Computed values

When FePdPtV (I-4m2, #119) is calculated with r2SCAN, the m(V) is -1.89 μ_B, the m(Fe) is 3.11 μ_B, the m(Pd) is 0.14 μ_B and the m(Pt) is 0.23 μ_B.

When NpO3Rb2 (Cmc2_1, #36) is calculated with r2SCAN, the m(Np) is 2.30 μ_B.

We ran r2SCAN+U+rVV10 on Mn3O7Zn (R-3, #148) and found that its m(Mn) is 2.61 μ_B.

When O4Rb (Cmce, #64) is calculated with r2SCAN, the m(O) is 0.46 μ_B.

We ran r2SCAN on O6Pb2SbYb (C2/m, #12) and found that its m(Yb) is 0.93 μ_B.

When Lu2O7Rh2 (Fd-3m, #227) is calculated with r2SCAN, the m(Rh) is 0.55 μ_B.

We ran r2SCAN+rVV10 on MnSe4U (P2/m, #10) and found that its m(Mn) is 3.84 μ_B and its m(U) is 1.50 μ_B.

When FeNi2Pt3 (Cmmm, #65) is calculated with r2SCAN, the m(Fe) is 3.41 μ_B.

When F8HgLi2Zn (C2/m, #12) is calculated with r2SCAN, the m(Hg) is 0.21 μ_B and the m(Zn) is 0.21 μ_B.

When BaGe2NiRh (I-4m2, #119) is calculated with r2SCAN, the m(Ni) is 0.10 μ_B and the m(Rh) is 0.05 μ_B.

When CoF6KSb (P3, #143) is calculated with r2SCAN+U, the m(Co) is 2.61 μ_B.

We ran r2SCAN+U+rVV10 on Br6CsNiSc (P312, #149) and found that its m(Ni) is 1.65 μ_B and its m(Br) is 0.04 μ_B.

We ran r2SCAN on Co5Ni2Pt (Pmmn) and found that its m(Ni) is 0.79 μ_B and its m(Pt) is 0.40 μ_B.

When CoNiO6Sr2 (I4/mmm, #139) is calculated with r2SCAN+U, the m(Ni) is 1.11 μ_B and the m(Co) is 2.35 μ_B.

We ran r2SCAN+U on vanadium(III) sulfate (C2/c, #15) and found that its m(V) is 1.55 μ_B.

When Cd3F12K4Na (Im-3m, #229) is calculated with r2SCAN, the m(Cd) is 0.09 μ_B.

When Pu2Rb3Se6Zr (C2/m, #12) is calculated with r2SCAN+rVV10, the m(Pu) is 5.01 μ_B and the m(Zr) is 0.26 μ_B.

When CrFe2Mn5 (I4/mmm, #139) is calculated with r2SCAN, the m(Cr) is -3.18 μ_B and the m(Fe) is 2.48 μ_B.

When Br8CePb2Tl (P2/m, #10) is calculated with r2SCAN+U, the m(Ce) is 1.01 μ_B.

When EuFI2 (P6_3/mmc, #194) is calculated with r2SCAN+rVV10, the m(Eu) is 6.28 μ_B and the m(I) is -0.17 μ_B.

When Br6Cs2GdK (Fm-3m, #225) is calculated with r2SCAN+rVV10, the m(Gd) is 6.96 μ_B.

We ran r2SCAN on Sr2CaNbO6 (P21/c) and found that its m(Nb) is -0.03 μ_B.

When CoIr2Te6 (C2/m, #12) is calculated with r2SCAN, the m(Co) is 0.90 μ_B.

We ran r2SCAN on CrMoNb6 (I4/mmm, #139) and found that its m(Mo) is 0.03 μ_B and its m(Cr) is 1.84 μ_B.